Formula; Space group; Case; Theory; Mean density of states in a window of roughly ±0.4 eV centred on EF [states/eV per atom]
YPdAu4; R3m; Pt substituting for Pd, 12.5% Pt; PBEsol; 0.411